Calculated properties

| Compound | Space group | Functional | Result |
|---|---|---|---|
| MnBC5O5Cl2 | Fdd2 | r²SCAN+U+rVV10 shifted to the HSE06 gap | static refractive index n(0) 1.80; electronic contribution to the dielectric constant 3.25; refractive index at a wavelength of 589 nm 1.85; optical anisotropy Δn in the long-wavelength limit 0.083; Δn(589 nm) 0.088; Abbe number 26 |
| GaScZn | P63/mmc | r²SCAN | Ga 4p electron count per atom (filled states) 3.1; Ga 4p-band center vs. E_F (occupied states) -2.54 eV |
| CoGa2LaRu | I-4m2 | r²SCAN | volume 18 Å³ per atom |
| Au5Cu6Ni | Cmmm | r²SCAN | density of states at the Fermi energy 0.27 per eV per atom |
| Be2La2O5 | C2/c | r²SCAN | K/G 1.86; speed of sound (longitudinal) 6.58 km s⁻¹; v_t 3.68 km s⁻¹; mean sound velocity v_m 4.10 km s⁻¹; Debye temperature 542 K; minimum lattice thermal conductivity κ_min 1.5 W/mK |
| Ga3SiSr2Zn4 | P-4m2 | r²SCAN | ⟨q_Bader⟩(Sr) 1.36 e; ⟨q_Bader⟩(Zn) -0.22 e; ⟨q_Bader⟩(Ga) -0.43 e; ⟨q_Bader⟩(Si) -0.57 e |
| CsCuSe3Th | Cmcm | r²SCAN + SOC | spin-orbit-induced spin splitting in the valence band 0.00 meV; linear-in-k valence-band spin-splitting parameter 0.00 eV Å; SOC-induced conduction-band spin splitting 0.00 meV; spin-splitting coefficient α_CB 0.00 eV Å |
| Mg2ZnSn | P4/mmm | r²SCAN | average Bader volume of Mg 7.2 Å^3; average Bader volume of Zn 27.0 Å^3; average Bader volume of Sn 39.4 Å^3 |
| Eu2O4Sn | Pbam | r²SCAN | electric field gradient V_zz at Eu -17.5 ×10²¹ V/m²; Eu-site field-gradient asymmetry parameter 0.04; unsigned quadrupole coupling constant (QCC) of Eu 381 MHz; highest zero-field quadrupole resonance frequency of the Eu nuclei 114 MHz; electric field gradient V_zz at Sn -12.4 ×10²¹ V/m²; Sn-site field-gradient asymmetry parameter 0.87 |
| As2HfMn | P-3m1 | r²SCAN | 11 component of the elastic stiffness tensor in Voigt notation 161 GPa; 12 component of the elastic stiffness tensor in Voigt notation 51.8 GPa; 13 component of the elastic stiffness tensor in Voigt notation 56.2 GPa; 33 component of the elastic stiffness tensor in Voigt notation 149 GPa; 44 component of the elastic stiffness tensor in Voigt notation 74.4 GPa; 14 component of the elastic stiffness tensor in Voigt notation -7.0 GPa |
| EuTiSbO6 | P312 | r²SCAN | effective density of states in the valence band at room temperature 2.5e+20 per cm³; splitting between the top valence band and the next same-spin band 0.01 eV; energy offset to the valence-band maximum of the other spin channel 0.30 eV |
| Cs2NpS2Cl2 | I4/mmm | r²SCAN+rVV10 | ⟨q_Bader⟩(Cs) 0.84 e; ⟨q_Bader⟩(Np) 2.10 e; ⟨q_Bader⟩(S) -1.12 e; ⟨q_Bader⟩(Cl) -0.77 e |
| AlCaO5Ta | C2/c | r²SCAN | electron density-of-states effective mass 1.6 mₑ; CB effective density of states at room temperature 5.2e+19 per cm³; gap to the next-higher conduction band 0.10 eV; m_h* 3.1 mₑ; density of states effective mass of holes 5.0 mₑ; effective density of states in the valence band at room temperature 2.8e+20 per cm³ |
| Ta4VRu3 | Pmmm | r²SCAN | unscreened plasma energy of the conduction electrons 3.84 eV; smallest principal Drude plasma energy ħω_p 2.83 eV; energy of the lowest plasmon mode 16.34 eV; solar energy absorption of an opaque layer 40 %; daylight transmittance of a 10 nm film 15 %; hyperbolic window width 0.00 eV |
| La2PPd2Pt4 | I4/mmm | r²SCAN | Pt 5d electron count per atom (filled states) 9.0; Pt 5d-band center vs. E_F (occupied states) -3.60 eV; P 3p electron count per atom (filled states) 3.6; P 3p-band center vs. E_F (occupied states) -5.72 eV |
| Au2Cl3IRb6 | C2/m | r²SCAN+rVV10 | ΔE_f -1.5 eV atom⁻¹ |